Calculated properties

According to r²SCAN, a dilute Cd dopant in HfZr$_3$N$_2$ (space group P$\bar{3}$m1) has an enthalpy of solution of Cd substituting for Hf of 1.91 eV, an E$_{sol}$(Cd_Hf) at the solubility limit of 2.22 eV and a change in supercell volume on replacing one hafnium atom with cadmium of 3.3 Å3.